Calculated properties

With optB88-vdW//rev-vdW-DF2, we obtain for HCl on Cl-precovered Ir(111) (6.8 Cl/nm²) (in-plane cell area 1.03 nm²) (remark: the same calculation in rev-vdW-DF2 missed its lab check on clean surfaces; an adsorbed state may be short-lived; it binds differently on the clean surface) an adsorption energy difference from the bare surface (positive if weaker) of -0.07 eV.
With rev-vdW-DF2, we obtain for atomic Si adsorbed on Si-terminated C54-TiSi2(111) precovered with 8.8 Si per nm² (in-plane cell area 1.36 nm²) (remark: this method missed its lab check on clean surfaces; the surface itself rearranges) an adsorption energy difference from the bare surface (positive if weaker) of 0.33 eV.
Calculations on CH3CHOH(ad) on a Ru(0001) slab preloaded with 1.9 C5H4Et groups per nm² (in-plane cell area 1.59 nm²) with r2SCAN+rVV10//rev-vdW-DF2 (remark: the same calculation in rev-vdW-DF2 missed its lab check on clean surfaces; the clean surface's cell may differ in width) yield an adsorption energy difference from the bare surface (positive if weaker) of 0.23 eV.
Calculations on Ni(iPr-amd)2 adsorbed on Al/Ni-terminated NiAl(110) precovered with 21.9 Ni per nm² (1.64 nm² cell, iPr-amd: N,N'-diisopropylacetamidinate) with r2SCAN+rVV10//rev-vdW-DF2 (remark: the same calculation in rev-vdW-DF2 missed its lab check on clean surfaces; may include the slab's own magnetism; it binds differently on the clean surface) yield an adsorption energy difference from the bare surface (positive if weaker) of -1.73 eV.
Calculations on Mo(CH2CHCH2)Cp(CO)2 adsorbed on Mo(110) precovered with 4.6 NH per nm² (1.75 nm² cell) with optB88-vdW//rev-vdW-DF2 (remark: the same calculation in rev-vdW-DF2 missed its lab check on clean surfaces; it may split as it lands) yield an adsorption energy difference from the bare surface (positive if weaker) of 0.39 eV.
With r2SCAN+rVV10//rev-vdW-DF2, we obtain for incoming H atom adsorbed on Rh(111) with 10.2 H per nm² already on the surface (in-plane cell area 1.57 nm²) (remark: the same calculation in rev-vdW-DF2 missed its lab check on clean surfaces; the slab's lower magnetic state isn't used; the clean surface's cell may differ in width) an adsorption energy difference from the bare surface (positive if weaker) of 0.04 eV.
Calculations on MoOCl4 adsorbed on the O-precovered (12.1 nm⁻²), Si-terminated (112) surface of tetragonal MoSi2 (in-plane cell area 1.24 nm²) with RPBE//rev-vdW-DF2 (remark: the same calculation in rev-vdW-DF2 missed its lab check on clean surfaces; the surface itself rearranges; an adsorbed state may be short-lived; it may split as it lands; the layer has a lower arrangement that the search missed; may include a further rebuilding of the surface; it binds differently on the clean surface) yield an adsorption energy difference from the bare surface (positive if weaker) of 0.84 eV.